Relaxed structures from a DFT study of these cases:
- Ti on Si's site with added H near the interface of nitrided SiO2 on the polar faces of 4H-SiC
- Ti on Si's site near the interface of nitrided SiO2 on the polar faces of 4H-SiC

They can include metastable forms and reference structures, such as a clean host or a free molecule. Learned potentials proposed many of the starting structures, and made any amorphous part.

A periodic cell (C83H4N13O62Si121Ti, charge -3), relaxed in HSE06:
284
Lattice="11.0972 0 0 -0.4268 11.089 0 -0.4669 -0.38 26.8402" pbc="T T T"
C 7.996 0.709 0.564
C 2.032 2.072 0.73
C 3.291 7.294 0.69
C 0.206 7.947 0.676
C 10.132 2.95 0.824
C 6.339 6.527 0.754
N 5.012 1.39 0.941
C 1.22 5.063 0.885
N 8.372 8.796 0.905
N 5.406 9.574 0.886
N 10.55 10.975 0.919
N 7.094 3.616 0.987
N 4.197 4.292 0.994
N 9.253 5.826 1.018
N 2.454 10.255 0.957
Si 9.734 1.145 1.337
Si 5.026 7.862 1.3
Si 1.993 8.553 1.337
Si 10.049 9.29 1.315
Si 7.103 10.021 1.28
Si 1.585 0.333 1.388
Si 6.688 1.909 1.377
Si 3.764 2.593 1.391
Si 0.767 3.34 1.45
Si 2.949 5.527 1.448
Si 8.052 7.082 1.42
Si 4.143 10.773 1.394
Si 8.774 4.142 1.46
Si 5.848 4.789 1.458
Si -0.157 6.254 1.482
C 9.685 1.143 3.231
C 4.994 7.781 3.21
C 1.994 8.505 3.235
C 10.13 9.243 3.22
C 7.134 10.041 3.198
C 1.581 0.392 3.265
C 6.713 1.87 3.26
C 3.714 2.602 3.276
C 0.75 3.343 3.312
C 8.834 4.098 3.318
C 5.859 4.841 3.318
C 2.884 5.575 3.308
C -0.12 6.298 3.329
C 7.976 7.065 3.289
C 4.146 10.745 3.269
Si 6.282 0.152 3.888
Si 3.289 0.88 3.901
Si 0.302 1.611 3.904
Si 8.411 2.365 3.903
Si 5.428 3.105 3.915
Si 2.459 3.842 3.933
Si 10.547 4.574 3.938
Si 7.56 5.339 3.935
Si 4.585 6.07 3.923
Si 1.591 6.794 3.915
Si 9.689 7.546 3.915
Si 6.704 8.309 3.873
Si 3.713 9.018 3.874
Si 0.725 9.754 3.883
Si 8.846 10.496 3.861
C 6.288 0.154 5.782
C 3.296 0.888 5.793
C 0.305 1.623 5.792
C 8.418 2.367 5.792
C 5.437 3.108 5.797
C 2.45 3.847 5.811
C 10.552 4.584 5.811
C 7.564 5.336 5.816
C 4.582 6.075 5.809
C 1.593 6.799 5.802
C 9.696 7.545 5.799
C 6.702 8.295 5.775
C 3.719 9.017 5.774
C 0.735 9.753 5.778
C 8.845 10.497 5.763
Si 1.589 0.39 6.42
Si 9.695 1.132 6.413
Si 6.712 1.877 6.425
Si 3.732 2.613 6.425
Si 0.735 3.352 6.425
Si 8.841 4.095 6.427
Si 5.857 4.836 6.437
Si 2.874 5.572 6.439
Si -0.119 6.313 6.429
Si 7.986 7.062 6.428
Si 5.001 7.799 6.426
Si 2.014 8.523 6.419
Si 10.124 9.27 6.414
Si 7.137 10.013 6.412
Si 4.154 10.746 6.413
C 1.591 0.393 8.303
C 9.69 1.135 8.287
C 6.705 1.885 8.308
C 3.733 2.62 8.292
C 0.729 3.358 8.295
C 8.839 4.1 8.301
C 5.854 4.835 8.319
C 2.872 5.567 8.318
C -0.122 6.316 8.308
C 7.986 7.059 8.314
C 4.998 7.794 8.309
C 2.011 8.52 8.298
C 10.124 9.27 8.291
C 7.134 10.009 8.298
C 4.157 10.749 8.295
Si -0.129 -0.096 8.942
Si 7.98 0.648 8.938
Si 2.027 2.136 8.918
Si 10.113 2.861 8.921
Si 1.158 5.085 8.949
Si 0.3 8.041 8.949
Si 8.421 8.788 8.947
Si 2.455 10.238 8.933
Si 4.996 1.39 8.953
Si 7.141 3.61 8.957
Si 4.151 4.333 8.971
Si 9.272 5.82 8.951
Si 6.276 6.563 8.952
Si 3.292 7.293 8.957
Si 5.426 9.514 8.955
C 2.051 2.238 10.745
C 10.881 -0.113 10.791
C 7.952 0.656 10.814
C 4.988 1.403 10.84
C 10.102 2.859 10.789
C 7.156 3.623 10.85
C 1.148 5.096 10.831
C 9.276 5.821 10.842
C 6.279 6.562 10.838
C 3.289 7.268 10.843
C 0.288 8.042 10.839
C 8.415 8.78 10.83
C 5.428 9.504 10.845
C 2.526 10.156 10.776
C 4.17 4.337 10.862
Si 9.675 1.132 11.419
Si 6.69 1.898 11.444
Si 0.724 3.341 11.375
Si 7.989 7.062 11.439
Si 7.125 10.012 11.445
Ti 1.658 0.414 11.521
Si 3.684 2.611 11.527
Si 8.88 4.096 11.493
Si 5.869 4.841 11.483
Si 2.87 5.547 11.478
Si -0.119 6.32 11.493
Si 4.986 7.772 11.486
Si 2.002 8.509 11.461
Si 10.121 9.298 11.478
Si 4.134 10.766 11.469
C 0.723 3.262 13.187
C 9.662 1.129 13.279
C 6.69 1.912 13.314
C 7.998 7.074 13.297
C 1.99 8.525 13.33
C 7.102 10.014 13.326
C 4.148 10.746 13.35
C 3.674 2.684 13.45
C 8.929 4.099 13.433
C 5.903 4.85 13.384
C 2.856 5.556 13.353
C -0.107 6.324 13.396
C 4.971 7.744 13.405
C 10.111 9.314 13.388
C 1.593 0.363 13.64
Si 6.259 0.176 13.931
Si 8.422 2.374 13.926
Si 7.637 5.359 13.935
Si 3.692 9.024 13.914
Si 8.788 10.532 13.93
Si 3.307 0.915 14
Si 0.263 1.604 13.953
Si 5.422 3.151 14
Si 2.249 3.905 14.05
Si -0.326 4.539 14.039
Si 4.55 5.984 14.031
Si 1.62 6.792 14.016
Si 9.681 7.594 13.953
Si 6.695 8.28 13.955
Si 0.724 9.731 14.104
H 0.075 1.732 15.416
H 6.709 8.289 15.435
O 3.502 9.006 15.531
O 3.675 0.99 15.635
O 8.412 2.182 15.566
C 0.98 4.344 15.564
O 7.788 5.533 15.555
O 8.556 10.722 15.571
N 6.323 0.414 15.679
O 4.542 5.655 15.675
N 1.747 6.837 15.739
N 9.498 7.742 15.665
N 5.423 3.107 15.768
N 0.752 9.373 15.841
H 0.694 3.389 16.012
Si 7.941 0.743 16.167
Si 5.085 1.467 16.276
Si 2.169 8.408 16.261
Si 8.888 6.335 16.448
Si 4.993 4.483 16.72
Si -0.499 8.561 16.715
O 10.12 5.363 16.772
Si 0.702 5.808 16.854
O 0.18 7.372 17.566
O 6.058 5.169 17.745
O 8.077 6.894 17.718
O 7.932 0.826 17.756
O 3.903 3.887 17.821
O 2.703 8.416 17.777
O 4.925 1.495 17.902
O 9.942 9.44 17.922
O 1.164 5.417 18.494
Si 6.803 6.362 18.521
Si 3.96 2.532 18.708
O 5.827 7.631 18.764
O 0.181 0.594 18.868
O 2.48 1.906 18.886
Si 7.614 0.284 19.225
Si 10.009 10.333 19.235
Si 2.425 8.796 19.29
O 1.961 10.347 19.317
O 5.955 10.313 19.285
Si 1.665 0.687 19.516
O 8.511 10.612 19.7
Si 0.665 6.261 19.804
Si 5.441 8.837 19.76
O 7.418 5.796 19.903
O 1.383 7.744 19.943
O 10.119 6.125 20.007
O 3.859 8.799 20.048
O 7.455 1.61 20.135
O 4.544 2.704 20.208
O -0.406 9.784 20.642
Si 8.799 5.464 20.672
O 8.892 3.831 20.788
O 1.429 0.848 21.131
O 6.16 8.503 21.161
Si 7.904 2.651 21.291
O 1.145 5.658 21.291
Si 5.1 2.547 21.705
O 6.518 3.326 21.811
Si 0.213 10.697 21.841
O 5.439 1.024 22.167
O 8.581 6.045 22.166
O 7.664 10.398 22.172
O 8.621 1.834 22.5
Si 6.642 9.204 22.509
O 3.999 3.064 22.75
O 10.549 0.119 22.792
O 1.267 9.949 22.818
Si 1.278 5.774 22.886
Si 8.984 0.343 23.018
O 5.405 9.818 23.339
O 1.857 4.367 23.419
Si 7.758 6.55 23.44
O 2.315 6.908 23.407
O 7.386 8.106 23.378
Si 5.316 0.232 23.574
O 6.412 5.677 23.664
O -0.081 6.086 23.71
O 3.76 0.189 23.917
Si 3.175 3.66 23.991
Si 2.047 10.359 24.181
O 8.621 0.026 24.578
O 4.567 7.297 24.605
O 4.192 4.678 24.728
O 6.16 0.906 24.796
Si 5.29 5.859 24.806
O 8.663 6.493 24.756
Si 2.971 7.493 24.757
O 2.544 9.026 24.914
O 2.611 2.567 25.04
O 1.535 0.147 25.146
Si 10.155 6.037 25.079
O -0.058 2.145 25.226
O 8.29 2.376 25.366
Si 7.617 0.881 25.545
O 10.014 4.464 25.474
Si 1.426 1.667 25.702
Si 9.75 2.915 25.857
O 2.563 6.697 26.117
O -0.298 7.143 26.112
O 6.079 5.892 26.203
H 0.797 4.684 26.637
